formula & theory & result \\
\hline
cubic NaBr(100)/orthorhombic LaOS(201) & r2SCAN+rVV10 & work of separation (WoS) 0.480 J/m^2; shortest interatomic distance across the interface 2.22 angstrom; interface dipole -0.647 eV \\
NaCl-type LiI(100)/orthorhombic RuP$_{2}$(101) & r2SCAN+rVV10 & work of separation (WoS) 0.515 J/m^2; shortest interatomic distance across the interface 2.63 angstrom; interface dipole -0.983 eV \\
cubic Ir(111)/orthorhombic TiSi(001) & r2SCAN+rVV10 & work of separation (WoS) 4.66 J/m^2; shortest interatomic distance across the interface 2.29 angstrom; contact potential difference 1.58 eV \\
cubic CuI(111)A/rhombohedral Bi$_{2}$Se$_{3}$(0001) & r2SCAN+rVV10 & work of separation (WoS) 0.438 J/m^2; shortest interatomic distance across the interface 2.39 angstrom; interface dipole -0.0108 eV \\
zircon-type HfSiO$_{4}$(110)/TiO$_{2}$(100) [P4$_{2}$/mnm], lattice match 2 & r2SCAN+rVV10 & work of separation (WoS) 2.04 J/m^2; shortest interatomic distance across the interface 1.94 angstrom; interface dipole 0.299 eV \\
TiO$_{2}$(101) [P4$_{2}$/mnm]/monoclinic Te$_{2}$O$_{5}$(001) & r2SCAN+rVV10 & work of separation (WoS) 1.42 J/m^2; shortest interatomic distance across the interface 1.89 angstrom; interface dipole -0.515 eV \\
R-3c IrF3(01-12) on R-3m CdCN2(01-12) & r2SCAN+rVV10 & work of separation (WoS) 1.48 J/m^2; shortest interatomic distance across the interface 2.04 angstrom; interface dipole 3.09 eV \\
P63/mmc MoSe2(0001) on I4/mmm Sr4As2O(001) & r2SCAN+rVV10 & work of separation (WoS) 0.495 J/m^2; shortest interatomic distance across the interface 3.15 angstrom; interface dipole 1.01 eV \\
β-Ta$_{2}$N(11$\bar{2}$$\bar{1}$)/CrB-type NiB(010) & r2SCAN+rVV10 & work of separation (WoS) 4.06 J/m^2; shortest interatomic distance across the interface 2.09 angstrom; contact potential difference -0.845 eV \\
monoclinic NbSb$_{2}$(001)/cubic TaN(100) & r2SCAN+rVV10 & work of separation (WoS) 2.28 J/m^2; shortest interatomic distance across the interface 2.13 angstrom; contact potential difference 0.570 eV \\
P42/nmc ZrO2(001) on Immm K2PtS2(001) & r2SCAN+rVV10 & work of separation (WoS) 0.402 J/m^2; shortest interatomic distance across the interface 2.81 angstrom; interface dipole 1.27 eV \\
tetragonal TiAl(101)/face-centered cubic Al(111) & r2SCAN+rVV10 & work of separation (WoS) 3.22 J/m^2; shortest interatomic distance across the interface 2.77 angstrom; contact potential difference 0.305 eV \\